Within HSE06 hybrid DFT, TiTe4 in P4/mcc is found to have a density of states within about 0.4 eV of the Fermi level of 0.189 states/eV per atom. InY4S2 in P2_1/m was studied in BEEF-vdW, where its density of states within about 0.4 eV of the Fermi level equals 0.643 states/eV per atom. A neutral N interstitial in Ir5Co4 in I4/mmm (27-atom cell) was studied in DFT (PBEsol) (remark: not the ground state), where its density of states within about 0.4 eV of the Fermi level equals 1.324 states/eV per atom, its spin polarisation near the Fermi level equals 3.38 %, its net spin moment of the cell equals 12.8 μB and its largest spin moment on one atom equals 1.304 μB. Vanadium on the Nb site in RhNb in P4/mmm (1 out of 16) was studied in DFT (PBEsol), where its density of states within about 0.4 eV of the Fermi level equals 0.847 states/eV per atom.